Simulation summary

Q: What does DFT-r2SCAN give for the (100) facet of CrTa5 (space group Cmmm, orthorhombic) (9.2 Å slab)?
A: The computed E_gap is 0.00 eV.

Task: estimate the DFT-HSE06 result for the (100) facet of Cu2Pd5Sb (space group I4/mmm, tetragonal) (4.0 Å slab).
Answer: computed E_gap 0.00 eV

Task: estimate the DFT (LDA) result for the (010) facet of SnCdPbTe3 (space group Imm2, orthorhombic) (9.4 Å slab) (remark: doubtful: the gap is so narrow that the bands may be crossed or inverted).
Answer: computed E_gap 0.14 eV

Q: What does DFT-HSE06 give for the (110) facet of AlWNbTi (space group P4mm, tetragonal) (4.6 Å slab)?
A: The computed E_gap is 0.00 eV.

Task: estimate the DFT-PBEsol result for the (100) facet of AgHfGe2 (space group P4/nmm, tetragonal) (9.6 Å slab).
Answer: computed E_gap 0.00 eV

Q: What does PBEsol+SOC give for Cu2Ag2Co (space group Fmmm, orthorhombic)?
A: The computed E_gap is 0.00 eV.

Task: estimate the DFT-HSE06 result for the (100) surface of InGa2As2Sb (space group I-4m2) (8.4 Å film).
Answer: computed E_gap 1.25 eV

Q: What does DFT-r2SCAN give for Ag2Ta3 (space group I4/mmm, tetragonal)?
A: The computed E_gap is 0.00 eV.

Q: What does DFT-HSE06 give for Al4Si (space group I4/m, tetragonal)?
A: The computed E_gap is 0.00 eV.

Q: What does DFT-r2SCAN give for a (110)-cut slab of Zr4N (approx. thickness 11 Å, Ti instead of the outermost Zr)?
A: The computed E_gap is 0.00 eV.

Q: What does HISS give for CuAuPt2 (space group R-3m, rhombohedral)?
A: The computed E_gap is 0.00 eV.

Task: estimate the HSEsol result for the (110) facet of Cu3InO2 (space group Cmce, orthorhombic) (6.9 Å slab).
Answer: computed E_gap 1.04 eV

Task: estimate the r2SCAN+rVV10 result for the (100) facet of Pt3Co (space group I4/mmm, tetragonal) (7.6 Å slab).
Answer: computed E_gap 0.00 eV

Task: estimate the DFT-PBEsol result for Na5Li3 (space group Im-3m).
Answer: computed E_gap 0.00 eV

Task: estimate the DFT-r2SCAN result for the (11-20) surface of RuCoNi2 (space group P-6m2) (7.6 Å film).
Answer: computed E_gap 0.00 eV

Task: estimate the DFT-HSE06 result for the (010) surface of MgZn2Se2Te (space group Cm) (4.2 Å film).
Answer: computed E_gap 3.57 eV

Q: What does HISS give for the (100) facet of CoFeTa4 (space group I422, tetragonal) (6.0 Å slab)?
A: The computed E_gap is 0.00 eV.

Q: What does DFT-PBEsol give for PbSn3SSeTe2 (space group I4mm, tetragonal)?
A: The computed E_gap is 0.00 eV.

Q: What does DFT-PBEsol give for the (100) facet of CrWB (space group Pnma, orthorhombic) (8.8 Å slab)?
A: The computed E_gap is 0.00 eV.

Q: What does rev-vdW-DF2 give for Ge6TeSeS4 (space group Cm, monoclinic)?
A: The computed E_gap is 0.40 eV.

Q: What does HISS give for the (11-20) facet of Ge6SiC (space group R3m, rhombohedral) (7.6 Å slab)?
A: The computed E_gap is 0.65 eV.

Task: estimate the DD-RSH-CAM result for BeBaAsH (space group P3m1, trigonal).
Answer: computed E_gap 2.17 eV

Q: What does DFT-r2SCAN give for the (010) facet of BiMnS2Cl (space group Pnma, orthorhombic) (5.7 Å slab) (remark: not the ground state)?
A: The computed E_gap is 0.52 eV.

Task: estimate the DFT-HSE06 result for Ni3CuPdSc (space group R3m, rhombohedral).
Answer: computed E_gap 0.00 eV